ordered Ta0.5Nb0.5N (Imm2, no. 44), +3% biaxial strain in the (001) plane by TPSS => energy relative to the unstrained structure 46.10 meV atom⁻¹, mean in-plane stress (negative in compression) 21.24 GPa